Sc2Pd2Ge3 (Cmcm), at the lattice parameters of Sc2Ni2Ge3; r2SCAN+rVV10; density of states within about 0.4 eV of the Fermi level 0.386 states/eV per atom
HfVSn2S8 (P3m1), FM spin arrangement; rVV10; density of states within about 0.4 eV of the Fermi level 0.269 states/eV per atom; spin polarisation near the Fermi level 79.10 %; largest spin moment on one atom 1.216 μB
Sc3In3SnSe8 (R-3m); SG4; density of states within about 0.4 eV of the Fermi level 0.167 states/eV per atom
La3Au3Al4Ga2 (Cm); PBEsol; density of states within about 0.4 eV of the Fermi level 0.519 states/eV per atom
ordered MoReS2.5Te0.5Se (Pm), [100] axis strained uniaxially by +0.5%; r2SCAN+D3(BJ); density of states within about 0.4 eV of the Fermi level 0.416 states/eV per atom; energy relative to the unstrained cell 0.221 meV/atom; uniaxial stress, positive in tension 0.642 GPa
LuIn3 (Pm-3m), at the lattice parameters of NpIn3; HSE06; density of states within about 0.4 eV of the Fermi level 0.386 states/eV per atom
CaPd5AlGa (Cmmm); OFR2; density of states within about 0.4 eV of the Fermi level 0.341 states/eV per atom
Ni8CuRhAl10 (I4/mmm), +3% biaxial strain in the (001) plane; BEEF-vdW; density of states within about 0.4 eV of the Fermi level 0.420 states/eV per atom